Simulation summary

Mg2PBr (R3m) by vdW-DF-cx -> Hill shear modulus 9.93 GPa, VRH Young's modulus 26.77 GPa, elastic stiffness constant C11 63.30 GPa, elastic stiffness constant C12 37.03 GPa, elastic stiffness constant C13 13.32 GPa
SnSiO4 (Cmmm, #65) by DFT (PBEsol) -> mass density 5.877 g/cm^3, mean nearest-neighbour distance 1.838 Å, length of lattice vector a 6.271 Å, unit-cell parameter b 6.433 Å, c 2.953 Å, mean Sn-site bond distance (CN = 6) 2.038 Å
Co2C (Pnnm, #58), sheared by +4.5% between the [001] and [010] axes by DFT (LDA) -> N(E) within ~0.2 eV of E_F 0.891 states/eV per atom, strain energy E_s 5.767 meV/atom, stress in shear 4.708 GPa
BiAlO3 (R3m) by DFT (PBE) -> volume per atom 11.5 A^3/atom
GaIn2BN4 (Cm, #8) by DFT (PBE) -> electron effective mass m* 0.09 mₑ
HfMoC2 (P4/mmm, #123) by DFT (PBEsol) -> volume per atom 11.1 A^3/atom
WGe2 (I4/mmm), at 4.5 GPa by RPBE -> N(E) within ~0.2 eV of E_F 0.287 states/eV per atom, average Fermi velocity 4.584 10⁵ m/s
Fe6GaSb (P-6m2), spins ferromagnetic by DFT (PBEsol) -> N(E) within ~0.2 eV of E_F 0.708 states/eV per atom, spin polarization near the Fermi level -14.91 %, max. atomic spin moment m_s 2.300 Bohr magnetons
Mn3Fe3O8 (R-3m, #166) by DFT (PBE) (remark: not the ground state) -> volume per atom 11.1 A^3/atom
GaAlP2 (P-4m2) by WC -> volume per atom 20.3 A^3/atom
LaScO3 (P2/m, #10) by MACE-MPA-0 (machine-learned potential) -> bulk modulus 103 GPa
ScTaO4 (P21, #4), ε_biax = +4.5% in the (100) plane, all other strains zero by hybrid DFT (HSE06) -> computed min. direct gap 4.785 eV
SnGeSi2O8 (Pmmm, #47), +0.8% uniaxial deformation along [010] by DFT (PBEsol) -> reciprocal of the direction-averaged inverse hole effective mass 1.408 mₑ, strain energy E_s 0.745 meV/atom, longitudinal stress in uniaxial tension (+) or compression (−) 3.651 GPa
W2Ni3Co3 (Amm2, #38), with the lattice vectors of W2Rh3Co3 by WC -> net magnetic moment μ 0.00 μB per atom
Mg4GeSiO8 (P3m1, #156), -0.8% uniaxial deformation along [0001] by rev-vdW-DF2 -> electron effective mass m* 0.41 mₑ
MgCd2Te3 (P3m1), -1% biaxial strain in the (0001) plane by DFT (PBEsol) (remark: without LO-TO splitting) -> ω_max(Γ) 260 cm-1
PdTiMoSe6, atomically thin sheet, biaxially strained in plane by -2.4% by vdW-DF-cx (remark: doubtful) -> N(E) within ~0.2 eV of E_F 0.175 states/eV per atom
GaAlO3 (Pmn21, #31) by MACE-MPA-0+D3(BJ) (machine-learned potential) -> volume per atom 14.1 A^3/atom
Sc3InAl3N7 (I4mm, #107) by DFT (PBEsol) -> elastic stiffness constant C33 377.1 GPa, elastic stiffness constant C44 175.5 GPa, ν_H 0.210, speed of sound (longitudinal, polycrystalline) 9.186 km s⁻¹, S-wave velocity of the polycrystalline material 5.567 km s⁻¹, elastic-constant Debye temperature T_D 840.9 K
CsCl-type LaHg (Pm-3m), -1.5% biaxial strain in the (001) plane by DFT (r2SCAN) -> minimum optical phonon frequency ω_min at the Γ point (imaginary modes negative) 74.76 cm-1
TaNb2C3 (P-3m1, #164), +3.6% axial strain along [0001] at fixed cross-section by DFT (PBE) -> mean nearest-neighbour distance 2.260 Å, shortest C nearest-neighbour distance 2.257 Å, maximum first-shell C–neighbour separation r_max 2.284 Å
Zn2NCl, sheet by DFT (PBE) (remark: doubtful) -> E_vac − E_CBM 3.56 eV
ZrPtS2Se2, atomically thin sheet, in-plane uniaxial ε = +1.5%, ⊥ shortest lattice translation by TPSS (remark: doubtful) -> valence band maximum below the vacuum level 5.46 eV
In4PO4I (C2/m), +3% uniaxial strain along [100], other dimensions held by DFT (r2SCAN) -> strain energy E_s 5.503 meV/atom, longitudinal stress in uniaxial tension (+) or compression (−) 2.931 GPa